Simulation summary

formula & symmetry & case & method & result \\
\hline
trigonal ScTa₂S₆ & No. 162 & - & r²SCAN+rVV10, from the Fermi surface & average plasma frequency 2.47 eV \\
rhombohedral Na₂ZnNb₄O₈ & No. 166 & - & HSE & calculated minimum direct band gap 2.28 eV; density ρ 5.96 g/cm3; energy relative to the most stable decomposition products 71 meV per atom \\
monoclinic ScMoO₂ & No. 15 & - & r²SCAN+U & maximum local moment m_max 2.13 Bohr magnetons; magnetic polarization J 0.00 T; lowest energy among non-FM spin configurations, referenced to FM -567 meV per magnetic atom \\
KCdAlTe3 & C2/c & - & r²SCAN & formation energy -0.83 eV per atom \\
orthorhombic Bi₄Se₃S₃ (013) surface & No. 26 & - & r²SCAN+rVV10 & E_surf 0.37 J/m² \\
cubic Dy₂RhCu & No. 225 & - & r²SCAN & formation energy -0.60 eV per atom \\
trigonal SrCdZnSb₂ & No. 156 & - & r²SCAN & atomic volume 29.2 A^3/atom \\
trigonal Mg₃SnGe₂S₆ & No. 164 & - & HSE06+D3 & atomic volume 18.6 A^3/atom \\
PbSn2O6 & Pbcn & - & r²SCAN & density ρ 8.01 g/cm3; energy relative to the most stable decomposition products 16 meV per atom; cohesive energy of the solid 4.48 eV per atom \\
monoclinic Al₂GeO₅ & No. 15 & temperature: 300 & r²SCAN & lattice thermal conductivity along the most conductive direction at 300 K (BTE, r2SCAN) 17.01 W/m-K; isotopically pure average lattice thermal conductivity at 300 K (r2SCAN, BTE) 15.76 W/m-K; τ_4ph⁻¹/τ_tot⁻¹ for heat-carrying modes (r2SCAN-BTE, T = 300 K) 2.8 %; κ-weighted median phonon MFP (r2SCAN, BTE, 300 K) 50.4 nm; lattice thermal conductivity along the a axis at 300 K from the Boltzmann transport equation with r2SCAN 15.42 W/m-K; κ_lat,b (300 K, BTE, r2SCAN) 14.64 W/m-K \\
Ni3In2Se2 & R-3m & - & GGA-PBEsol & magnetic moment 0.00 Bohr magnetons per atom \\
monoclinic Cs₃Bi₂NbV₂O₁₂ & No. 15 & - & r²SCAN & atomic volume 18.4 A^3/atom \\